First-principles data

PBEsol run on Fe1 O2 Se2 Ta1 (space group P2/m), uniaxially strained by +1.5% along [001] finished: lattice constant a = 5.596 Å, lattice constant b = 3.061 Å, lattice constant c = 5.716 Å, density = 7.511 g/cm³, mean distance to the nearest neighbour = 2.169 Å, shortest distance from Fe to its first shell of neighbours = 2.146 Å
r²SCAN run on Co3 Ge2 Si1 Ti3 (space group P-6), (0001) in-plane biaxial strain of +2%, no out-of-plane cell relaxation finished: density of states within about 0.2 eV of the Fermi level = 0.772 states/eV per atom, energy relative to the unstrained cell = 12.90 meV/atom, mean in-plane stress, positive in tension = 7.657 GPa
r²SCAN run on ordered Zr0.25Ti0.75N (space group C2/m) finished: density of states within about 0.2 eV of the Fermi level = 0.394 states/eV per atom
HSE06@PBE run on Al2 Ga1 Lu1 O6 (space group R3) finished: calculated smallest direct gap = 5.710 eV